Calculations on Sb on Cu sites at the Σ9 (221)[11̄0] STGB in fcc Cu (1 Sb atom per 0.39 nm² of GB, loaded normal to the GB at 0 K, lateral dimensions fixed, 80-site bicrystal, minimum width 5.1 Å, GB spacing 12 Å, strain relative to the clean bicrystal length, tension positive) with RPBE (remark: not fully relaxed) yield a normal stress at 21% strain of 6.8 GPa.